We ran r²SCAN+U on SrCoNpO5 (C2/c) and found that its 2p orbital population per O atom (occupied states) is 4.8 and its occupied O 2p band center relative to the valence band maximum is -2.92 eV.
We ran r²SCAN+U on orthorhombic PdCr<sub>2</sub>O<sub>6</sub> (Pnnm, orthorhombic) and found that its 4d orbital population per Pd atom (occupied states) is 7.8, its occupied Pd 4d band center relative to the valence band maximum is -4.18 eV, its 3d orbital population per Cr atom (occupied states) is 3.9, its occupied Cr 3d band center relative to the valence band maximum is -3.26 eV, its 2p orbital population per O atom (occupied states) is 4.8 and its occupied O 2p band center relative to the valence band maximum is -3.61 eV.
We ran r²SCAN on orthorhombic K<sub>3</sub>CmO<sub>3</sub> (Imma, orthorhombic) and found that its 2p orbital population per O atom (occupied states) is 5.1 and its occupied O 2p band center relative to the valence band maximum is -2.06 eV.
When monoclinic ordered Ag<sub>2</sub>In<sub>0.5</sub>Ga<sub>0.5</sub> (C2/m, monoclinic) is calculated with r²SCAN, the 4d orbital population per Ag atom (occupied states) is 9.8, the occupied Ag 4d band center relative to the Fermi level is -5.08 eV, the 5s orbital population per In atom (occupied states) is 1.3, the occupied In 5s band center relative to the Fermi level is -5.76 eV, the 5p orbital population per In atom (occupied states) is 2.4 and the occupied In 5p band center relative to the Fermi level is -3.32 eV.
We ran r²SCAN+rVV10 on RbKMgCl4 (I4mm) and found that its 4p orbital population per Rb atom (occupied states) is 6.0, its occupied Rb 4p band center relative to the valence band maximum is -8.39 eV, its 3p orbital population per K atom (occupied states) is 6.0, its occupied K 3p band center relative to the valence band maximum is -11.41 eV, its 3p orbital population per Cl atom (occupied states) is 5.8 and its occupied Cl 3p band center relative to the valence band maximum is -1.12 eV.
We ran r²SCAN+rVV10 on La4SnSbN (Cmcm) and found that its 5p orbital population per Sn atom (occupied states) is 3.1, its occupied Sn 5p band center relative to the Fermi level is -1.59 eV, its 5s orbital population per Sb atom (occupied states) is 1.5, its occupied Sb 5s band center relative to the Fermi level is -9.41 eV, its 5p orbital population per Sb atom (occupied states) is 3.7 and its occupied Sb 5p band center relative to the Fermi level is -2.67 eV.
When orthorhombic Y<sub>3</sub>MnB<sub>7</sub> (Cmcm, orthorhombic) is calculated with r²SCAN, the 4d orbital population per Y atom (occupied states) is 2.1, the occupied Y 4d band center relative to the Fermi level is -3.13 eV, the 3d orbital population per Mn atom (occupied states) is 5.7, the occupied Mn 3d band center relative to the Fermi level is -2.52 eV, the 2p orbital population per B atom (occupied states) is 2.5 and the occupied B 2p band center relative to the Fermi level is -3.83 eV.
We ran r²SCAN on monoclinic BaPtIn (C2/m, monoclinic) and found that its 5p orbital population per In atom (occupied states) is 2.4 and its occupied In 5p band center relative to the Fermi level is -2.06 eV.
When CaLaPd2P2 (P-3m1) is calculated with r²SCAN, the 5d orbital population per La atom (occupied states) is 2.0, the 4f orbital population per La atom (occupied states) is 0.2, the occupied La 4f band center relative to the Fermi level is -1.86 eV, the 4d orbital population per Pd atom (occupied states) is 9.3, the occupied Pd 4d band center relative to the Fermi level is -3.29 eV and the 3p orbital population per P atom (occupied states) is 4.1.
We ran r²SCAN on tetragonal EuRuGa (P4/nmm, tetragonal) and found that its 5d orbital population per Eu atom (occupied states) is 1.6, its occupied Eu 5d band center relative to the Fermi level is -2.43 eV, its 4f orbital population per Eu atom (occupied states) is 6.8, its occupied Eu 4f band center relative to the Fermi level is -0.36 eV, its 4d orbital population per Ru atom (occupied states) is 7.4 and its occupied Ru 4d band center relative to the Fermi level is -1.81 eV.
We ran r²SCAN on CsRe6S8Br3 (P21/c) and found that its 4p orbital population per Br atom (occupied states) is 5.4 and its occupied Br 4p band center relative to the valence band maximum is -2.23 eV.
When orthorhombic PrV<sub>2</sub>O<sub>6</sub>(IO<sub>3</sub>) (Pbcm, orthorhombic) is calculated with r²SCAN, the 2p orbital population per O atom (occupied states) is 4.8 and the occupied O 2p band center relative to the valence band maximum is -2.13 eV.
We ran r²SCAN on tetragonal LaCoRuGe<sub>2</sub> (I-4m2, tetragonal) and found that its 4d orbital population per Ru atom (occupied states) is 7.5, its occupied Ru 4d band center relative to the Fermi level is -2.53 eV, its 4s orbital population per Ge atom (occupied states) is 1.3, its occupied Ge 4s band center relative to the Fermi level is -9.22 eV, its 4p orbital population per Ge atom (occupied states) is 2.8 and its occupied Ge 4p band center relative to the Fermi level is -3.36 eV.
We ran r²SCAN+rVV10 on rhombohedral Rb<sub>3</sub>U<sub>3</sub>TiS<sub>8</sub> (R-3m, rhombohedral) and found that its 4p orbital population per Rb atom (occupied states) is 6.0, its occupied Rb 4p band center relative to the Fermi level is -12.26 eV, its 6d orbital population per U atom (occupied states) is 2.2, its 5f orbital population per U atom (occupied states) is 3.0, its occupied U 5f band center relative to the Fermi level is -0.90 eV and its 3d orbital population per Ti atom (occupied states) is 2.6.
When cubic Na<sub>6</sub>CdCl<sub>8</sub> (Fm-3m, cubic) is calculated with r²SCAN, the 4d orbital population per Cd atom (occupied states) is 10, the occupied Cd 4d band center relative to the valence band maximum is -6.20 eV, the 3p orbital population per Cl atom (occupied states) is 5.7 and the occupied Cl 3p band center relative to the valence band maximum is -1.05 eV.
When monoclinic C<sub>2</sub>P<sub>4</sub>O<sub>4</sub>S<sub>4</sub>F<sub>4</sub> (P2/c, monoclinic) is calculated with r²SCAN+rVV10, the 3p orbital population per S atom (occupied states) is 4.4, the occupied S 3p band center relative to the valence band maximum is -1.54 eV, the 2p orbital population per F atom (occupied states) is 5.1 and the occupied F 2p band center relative to the valence band maximum is -6.01 eV.
We ran r²SCAN on tetragonal SrLa<sub>2</sub>Sn<sub>9</sub> (P4/mmm, tetragonal) and found that its 5p orbital population per Sn atom (occupied states) is 2.5 and its occupied Sn 5p band center relative to the Fermi level is -2.71 eV.
We ran r²SCAN on V8Ga4CN3 (P-3m1) and found that its 2p orbital population per C atom (occupied states) is 3.2, its occupied C 2p band center relative to the Fermi level is -4.73 eV, its 2p orbital population per N atom (occupied states) is 4.1 and its occupied N 2p band center relative to the Fermi level is -6.53 eV.
When tetragonal Ca<sub>2</sub>MnNi<sub>4</sub>Ge<sub>3</sub> (P-4m2, tetragonal) is calculated with r²SCAN, the 3d orbital population per Mn atom (occupied states) is 5.6, the occupied Mn 3d band center relative to the Fermi level is -3.11 eV, the 3d orbital population per Ni atom (occupied states) is 8.9, the occupied Ni 3d band center relative to the Fermi level is -2.07 eV, the 4s orbital population per Ge atom (occupied states) is 1.6 and the occupied Ge 4s band center relative to the Fermi level is -9.12 eV.
We ran r²SCAN on Y4NiGa12 (Im-3m) and found that its 4d orbital population per Y atom (occupied states) is 2.4, its occupied Y 4d band center relative to the Fermi level is -2.81 eV, its 3d orbital population per Ni atom (occupied states) is 8.9, its occupied Ni 3d band center relative to the Fermi level is -2.32 eV, its 4s orbital population per Ga atom (occupied states) is 1.1 and its occupied Ga 4s band center relative to the Fermi level is -6.41 eV.
When Co2CeAs2 (I4/mmm, tetragonal) is calculated with r²SCAN, the 5d orbital population per Ce atom (occupied states) is 2.4, the 4f orbital population per Ce atom (occupied states) is 1.2, the occupied Ce 4f band center relative to the Fermi level is -0.64 eV, the 3d orbital population per Co atom (occupied states) is 7.9, the occupied Co 3d band center relative to the Fermi level is -2.24 eV and the 4s orbital population per As atom (occupied states) is 1.5.
We ran r²SCAN+rVV10 on triclinic C<sub>20</sub>H<sub>26</sub>N<sub>4</sub> (P-1, triclinic) and found that its 2p orbital population per C atom (occupied states) is 2.9, its occupied C 2p band center relative to the valence band maximum is -4.27 eV, its 1s orbital population per H atom (occupied states) is 0.7, its occupied H 1s band center relative to the valence band maximum is -4.81 eV, its 2p orbital population per N atom (occupied states) is 3.2 and its occupied N 2p band center relative to the valence band maximum is -3.96 eV.
When EuMo6Se8 (R-3) is calculated with r²SCAN, the 5d orbital population per Eu atom (occupied states) is 1.4, the 4f orbital population per Eu atom (occupied states) is 6.8, the occupied Eu 4f band center relative to the Fermi level is -0.30 eV, the 4d orbital population per Mo atom (occupied states) is 5.2, the occupied Mo 4d band center relative to the Fermi level is -2.45 eV and the 4p orbital population per Se atom (occupied states) is 4.4.
We ran r²SCAN+rVV10 on orthorhombic Ba<sub>2</sub>AgHfS<sub>5</sub> (Cmc2<sub>1</sub>, orthorhombic) and found that its 4d orbital population per Ag atom (occupied states) is 9.6, its occupied Ag 4d band center relative to the Fermi level is -3.85 eV, its 5p orbital population per Ba atom (occupied states) is 6.0, its occupied Ba 5p band center relative to the Fermi level is -12.11 eV, its 5d orbital population per Hf atom (occupied states) is 2.5 and its 3p orbital population per S atom (occupied states) is 5.0.
When TiTa2B4 (Immm) is calculated with r²SCAN, the 3d orbital population per Ti atom (occupied states) is 2.9, the occupied Ti 3d band center relative to the Fermi level is -3.24 eV, the 5d orbital population per Ta atom (occupied states) is 3.9, the occupied Ta 5d band center relative to the Fermi level is -3.58 eV, the 2p orbital population per B atom (occupied states) is 2.6 and the occupied B 2p band center relative to the Fermi level is -5.19 eV.
We ran r²SCAN on monoclinic Sr<sub>2</sub>Ag<sub>2</sub>Au (C2/m, monoclinic) and found that its 4d orbital population per Ag atom (occupied states) is 9.9, its occupied Ag 4d band center relative to the Fermi level is -4.97 eV, its 5d orbital population per Au atom (occupied states) is 9.8 and its occupied Au 5d band center relative to the Fermi level is -4.56 eV.
When trigonal Hf<sub>3</sub>C<sub>2</sub>N (P-3m1, trigonal) is calculated with r²SCAN, the 5d orbital population per Hf atom (occupied states) is 2.6, the occupied Hf 5d band center relative to the Fermi level is -4.29 eV, the 2p orbital population per C atom (occupied states) is 3.4, the occupied C 2p band center relative to the Fermi level is -3.58 eV, the 2p orbital population per N atom (occupied states) is 4.2 and the occupied N 2p band center relative to the Fermi level is -5.03 eV.
We ran r²SCAN on orthorhombic TiVS<sub>2</sub> (Pmma, orthorhombic) and found that its 3d orbital population per Ti atom (occupied states) is 2.9, its occupied Ti 3d band center relative to the Fermi level is -2.40 eV, its 3d orbital population per V atom (occupied states) is 3.9, its occupied V 3d band center relative to the Fermi level is -2.12 eV, its 3p orbital population per S atom (occupied states) is 4.8 and its occupied S 3p band center relative to the Fermi level is -5.26 eV.
When Hf2Ni2Sn (P4/mbm) is calculated with r²SCAN, the 5p orbital population per Sn atom (occupied states) is 3.0 and the occupied Sn 5p band center relative to the Fermi level is -3.72 eV.
We ran r²SCAN on triclinic Li<sub>2</sub>Sn<sub>3</sub>(P<sub>2</sub>O<sub>7</sub>)<sub>2</sub> (P-1, triclinic) and found that its 5s orbital population per Sn atom (occupied states) is 1.8, its occupied Sn 5s band center relative to the valence band maximum is -3.60 eV, its 5p orbital population per Sn atom (occupied states) is 1.0, its occupied Sn 5p band center relative to the valence band maximum is -4.36 eV, its 3p orbital population per P atom (occupied states) is 1.1 and its occupied P 3p band center relative to the valence band maximum is -6.36 eV.
We ran r²SCAN on cubic ScRhGa<sub>3</sub> (Pm-3m, cubic) and found that its 3d orbital population per Sc atom (occupied states) is 2.0, its occupied Sc 3d band center relative to the Fermi level is -2.37 eV, its 4d orbital population per Rh atom (occupied states) is 8.3, its occupied Rh 4d band center relative to the Fermi level is -3.07 eV, its 4s orbital population per Ga atom (occupied states) is 1.1 and its occupied Ga 4s band center relative to the Fermi level is -7.04 eV.
We ran r²SCAN+rVV10 on orthorhombic CsYCdSe<sub>3</sub> (Cmcm, orthorhombic) and found that its 5p orbital population per Cs atom (occupied states) is 6.0, its occupied Cs 5p band center relative to the valence band maximum is -7.90 eV, its 4d orbital population per Y atom (occupied states) is 1.8, its 4d orbital population per Cd atom (occupied states) is 10, its occupied Cd 4d band center relative to the valence band maximum is -8.03 eV and its 4p orbital population per Se atom (occupied states) is 5.0.